Simulation summary

TaMn4Ru (F-43m), Ag atom occupying a Ru lattice site (Ag_Ru), 1 of 4 replaced by r2SCAN meta-GGA (remark: doubtful: the average over energy may be far from the value at the Fermi level itself, and can even change the other way) -> DOS within ~0.4 eV of E_F 1.183 states/eV per atom
Mg2Zr3Pd3 (P63/mcm), neutral Pd-site vacancy (V_Pd), 32-site supercell by rSCAN -> DOS within ~0.4 eV of E_F 0.787 states/eV per atom
Co2Pt3Cu3 (R3m), Ga atom occupying a Co lattice site (Ga_Co) (next to 6 Co and 6 Cu), doped with 12.5% gallium by GGA-PBEsol -> DOS within ~0.4 eV of E_F 0.915 states/eV per atom, spin polarization near the Fermi level -35.83 %, net magnetic moment of the simulation cell (spin only) 12.73 μ_B, highest spin moment of any atom 1.807 μ_B
LuGaC (P21/m) by HSE06 hybrid DFT -> DOS within ~0.4 eV of E_F 0.094 states/eV per atom
TiPtTe4 (P-3m1), Bi atom occupying a Pt lattice site (Bi_Pt), 1 of 4 replaced by HSE06+D3(BJ) -> DOS within ~0.4 eV of E_F 0.322 states/eV per atom
BaAuGe (P213), In atom occupying an Au lattice site (In_Au), 1 of 8 replaced by r2SCAN+rVV10 -> DOS within ~0.4 eV of E_F 0.455 states/eV per atom
Mg9In2Sn (P4/mmm), neutral Mg vacancy (site 2 of 4), 24-atom cell by r2SCAN+D3(BJ) -> DOS within ~0.4 eV of E_F 0.387 states/eV per atom
Hf2Rh6C (Fm-3m), neutral O interstitial defect (O_i), 36-site supercell by GGA-PBEsol -> DOS within ~0.4 eV of E_F 0.565 states/eV per atom
HfCuAl5 (P4/mmm), neutral B interstitial defect (B_i), 28-site supercell by GGA-PBEsol -> DOS within ~0.4 eV of E_F 0.403 states/eV per atom
Ta3W2 (I4/mmm), neutral Ta-on-W antisite (Ta_W), 25-site supercell by HISS -> DOS within ~0.4 eV of E_F 0.745 states/eV per atom
KSmTe2 (R-3m) by GGA-PBEsol -> DOS within ~0.4 eV of E_F 2.037 states/eV per atom, spin polarization near the Fermi level 89.06 %, highest spin moment of any atom 5.282 μ_B
Ru3RhAl4 (I4/mmm), neutral Al-on-Ru antisite (Al_Ru) (site 1 of 2), 40-site supercell by GGA-PBEsol -> DOS within ~0.4 eV of E_F 0.518 states/eV per atom